Simulation summary

crystal, symmetry, case, method, remark, result
InLiCs2F6, P-3m1, -, DFT-LDA, doubtful, reciprocal of the direction-averaged inverse hole effective mass 3.246 m₀
ordered Ga0.625Al0.375Sb0.875As0.125, Pm, -, DFT (PBEsol), -, formation enthalpy -0.13 eV/atom
SrPb3S4, R-3m, -0.5% uniaxial strain along [1-100], HSE06 hybrid DFT, -, calculated minimum direct band gap 1.462 eV; energy relative to the unstrained structure 0.141 meV per atom; uniaxial normal stress (compression negative) -0.336 GPa
4H hexagonal Ag, -, +1.2% uniaxial strain along [11-20], r²SCAN+D3(BJ), -, electronic density of states near the Fermi level (within about 0.2 eV) 0.262 states/eV per atom; ⟨v_F⟩ 14.24 10⁵ m/s; energy relative to the unstrained structure 0.816 meV per atom; uniaxial normal stress (compression negative) 1.247 GPa
Al3Cu2La, P6/mmm, -, HSE06 hybrid DFT, -, formation enthalpy -0.50 eV/atom
AlSb, -, +1.5% shear strain between [110] and [001], r2SCAN meta-GGA, -, min. optical phonon freq. at Γ (imag. as negative) 312.3 cm-1
ordered Ba0.5Sr0.5CdOS, P3m1, -, r²SCAN+D3(BJ), -, formation enthalpy -1.95 eV/atom
CdLaSi, P63/mmc, -, PET-OMat-S (machine-learned potential), -, "stiffness matrix element C44 50.96 GPa; Hill-averaged Poisson ratio 0.255; polycrystalline longitudinal sound velocity 4.176 km s⁻¹; speed of sound (shear waves, polycrystal) 2.395 km s⁻¹; θ_D from the mean sound velocity 270.9 K"